Computed values

compound	symmetry	case	method	remark	net spin moment of the cell [μB]	largest spin moment on one atom [μB]
RuAl2	I4/mmm	Ni substituting for Al, 1 in 18	hybrid DFT (HSE06)	doubtful	0.000	0.000
Mg5Zn3O8	P2/m	neutral Mg vacancy (site 2 of 3), 32-atom cell	vdW-DF2	-	1.975	0.242
Li₂LaBiSe₄	P2/m, No. 10	Sb_Se defect (next to 2 Bi, 1 La and 3 Li), sublattice concentration 1/16	r2SCAN+D3(BJ)	doubtful	0.107	0.044
KNbO₃	Pm, No. 6	Al_Nb defect, sublattice concentration 1/8	DFT (r2SCAN)	-	2	0.420